First-principles data

Calculations on a mercury-on-titanium substitution (HgTi) in rutile titanium dioxide (space group #136) (charge -1, spin 1/2, about Ci symmetry, nucleus: Ti with 6 O at 1.83 to 2.00 Å, 3.0 Å from the atom with the most spin, mean of 2 alike) with PBEsol on HSE06 geometries (remark: this charge is never the stable one) yield an isotropic HFCC of titanium-47 of 0.94 MHz, an A_dip(⁴⁷Ti) (A∥ = A_iso + 2A_dip) of -0.14 MHz, an e²qQ/h of ⁴⁷Ti of 28.7 MHz and a spin density integrated over the atom's Voronoi cell of -0.007 electrons.